{"compound": "IrPtSi(110)", "space_group": "F-43m, #216", "system": "8.0 Å film", "method": "r2SCAN+D3(BJ)-ATM", "remark": "doubtful: it includes the strain energy of another functional's geometry", "specific surface energy [J/m²]": 2.47}
{"compound": "orthorhombic tungsten phosphide(010)", "system": "4.8 Å film", "method": "DFT-HSE06", "remark": "doubtful: it includes the strain energy of another functional's geometry", "specific surface energy [J/m²]": 2.21}
{"compound": "BaNiGe(001)", "space_group": "Cmce, #64", "system": "11.6 Å film", "method": "r2SCAN+rVV10", "specific surface energy [J/m²]": 1.26}
{"compound": "NiAuIn₂(10-10)", "space_group": "P-3m1, #164", "system": "7.2 Å film", "method": "DFT-r2SCAN", "specific surface energy [J/m²]": 0.87}
{"compound": "Mg₅La₂Sc(100)", "space_group": "I4/mmm, #139", "system": "5.0 Å film", "method": "DFT-PBEsol", "remark": "doubtful: the cells may differ in a second way, such as a distortion that only some of them made, so their differences needn't come from the stated change", "specific surface energy [J/m²]": 0.86}
{"compound": "Ni₈P(100)", "space_group": "I4/mmm, #139", "system": "10.9 Å film", "method": "PET-OMat-S (machine-learned potential)", "specific surface energy [J/m²]": 2.29}
{"compound": "FeB-type LaSi", "space_group": "Pnma", "system": "(001) surface, 12.0 Å film", "method": "PET-MAD-S 1.6 (machine-learned potential)", "specific surface energy [J/m²]": 1.24}
{"compound": "ScPd₅Zn₄(110)", "space_group": "P4/mmm, #123", "system": "6.7 Å film", "method": "DFT-PBEsol", "specific surface energy [J/m²]": 1.28}
{"compound": "Sr₆Zn₅Al(100)", "space_group": "Cmmm, #65", "system": "8.1 Å film", "method": "WC", "remark": "doubtful: it includes the strain energy of another functional's geometry", "specific surface energy [J/m²]": 0.72}
{"compound": "Ni₄Al(001)", "space_group": "I4/m, #87", "system": "3.5 Å film", "method": "DFT-HSE06", "remark": "doubtful: it includes the strain energy of another functional's geometry", "specific surface energy [J/m²]": 2.30}
{"compound": "InSnBr₃(10-10)", "space_group": "R-3, #148", "system": "4.5 Å film", "method": "DFT-PBEsol", "specific surface energy [J/m²]": 0.09}
{"compound": "silver gallium telluride (AgGaTe₂)", "space_group": "P2₁/c, #14", "system": "(010) face, 4.1 Å film", "method": "DFT-r2SCAN", "specific surface energy [J/m²]": 0.22}
{"compound": "Pt₄CuGa(100)", "space_group": "C2/m, #12", "system": "11.0 Å film", "method": "HISS", "remark": "doubtful: it includes the strain energy of another functional's geometry", "specific surface energy [J/m²]": 1.86}
{"compound": "Mg2La3In", "space_group": "P4/mmm", "system": "(110) surface, 13.8 Å film", "method": "DFT-HSE06", "remark": "doubtful: it includes the strain energy of another functional's geometry", "specific surface energy [J/m²]": 0.80}
{"compound": "ordered Hf₀.₅Zr₀.₃₇₅Ti₀.₁₂₅(110)", "space_group": "Pmn2₁, #31", "system": "10.6 Å film", "method": "DFT-HSE06", "remark": "doubtful: it includes the strain energy of another functional's geometry", "specific surface energy [J/m²]": 2.10}
{"compound": "MoRh₄Pt₄(100)", "space_group": "I4/mmm, #139", "system": "4.1 Å film", "method": "DFT-HSE06", "remark": "doubtful: it includes the strain energy of another functional's geometry", "specific surface energy [J/m²]": 2.44}